{"compound": "ordered Si₁.₅Ge₀.₅C(100) surface", "space_group": "I4̄m2", "system": "9.7 Å thick layer", "method": "DFT (PBEsol)", "average DOS within approximately ±0.2 eV of the Fermi level [states/eV per atom]": 0.132}
{"compound": "CuBiOTe(100) surface", "space_group": "P4/nmm", "system": "8.0 Å thick layer", "method": "PBE+D3", "surface energy γ [J/m^2]": 0.6}
{"compound": "wurtzite InP(112̄0) surface", "space_group": "P6₃mc", "system": "8.3 Å thick layer", "method": "HSE06@PBE", "ionisation energy [eV]": 5.8, "lab value": "InP (F-43m): ionisation energy 5.7 eV (photoemission threshold)"}
{"compound": "MoSeTe", "space_group": "P3̄m1", "method": "GLLB-SC", "average electron effective mass [m_0]": 0.55}
{"compound": "Tl₂O", "space_group": "R3̄m", "system": "2D sheet, 4-layer-thick film", "method": "DFT-LDA", "EA [eV]": 4.3}
{"compound": "Pb₂P₂S₇(001) surface", "space_group": "C2", "system": "21.8 Å thick layer", "method": "PW91", "ionisation energy [eV]": 5.7}
{"compound": "LiNbS₃", "space_group": "R3c", "method": "HSE06@PBE", "calculated energy gap [eV]": 1.8}
{"compound": "Sc4AlN5", "space_group": "R-3m", "system": "C substituting for N (site 3 of 3), 1 in 20", "method": "DFT (PBEsol)", "remark": "doubtful", "substitution energy E_sub [eV]": 4.2}
{"compound": "Cu₂InAlO₄(101̄0) surface", "space_group": "P3̄m1", "system": "13.3 Å thick layer", "method": "r2SCAN meta-GGA", "avg. NN distance rNN [angstrom]": 1.886, "distance between the top and bottom atomic planes of the slab [angstrom]": 13.14, "minimum distance between any two atoms [angstrom]": 1.817}
{"compound": "wurtzite InSb(101̄0) surface", "space_group": "P6₃mc", "system": "15.9 Å thick layer", "method": "DFT (PBEsol)", "surface energy γ [J/m^2]": 0.4}
{"compound": "Cu2GaAlO4", "space_group": "P-3m1", "system": "neutral Cu-on-Ga antisite, under -1.2% of biaxial strain in the (0001) plane, 32-atom cell", "method": "LDA+U", "total magnetic moment per cell [μB]": 2, "maximum spin magnetic moment on a single atom [μB]": 0.842}
{"compound": "TaSn₂S₅Se", "space_group": "Cm", "system": "2D sheet, 1 monolayer", "method": "PBE+D3(BJ)", "average DOS within approximately ±0.2 eV of the Fermi level [states/eV per atom]": 0.213}